Computed values

Task: estimate the the study of a defect (r²SCAN+rVV10, against HSE06's band edges) result for H_i in CuHgBeAlTe4 (P222_1).
Answer: formation energy of the defect with the Fermi level at mid-gap, under growth conditions that favour it 1.23 eV

Task: estimate the the study of a defect (r²SCAN, against HSE06's band edges, with one trapped carrier's self-interaction removed) result for K_Ba in Ba4Sn3O10 (Cmce).
Answer: formation energy of the defect with the Fermi level at mid-gap, under growth conditions that favour it -0.15 eV